| Compound | Symmetry | Functional | Principal index of refraction at λ = 589 nm with vibration direction 35° from c | 589 nm refractive index along an indicatrix axis inclined at 13° to a | Refractive index along the b axis at 589 nm |
|---|---|---|---|---|---|
| I₆Tl₃Y | C2 | r²SCAN+rVV10 shifted to the HSE06 gap | 2.25 | 2.35 | 2.38 |